Computed values

According to rMS-RPBEl, Sr5Ag2In (space group Fmmm) has a density of states within about 0.4 eV of the Fermi energy of 0.768 states/eV per atom.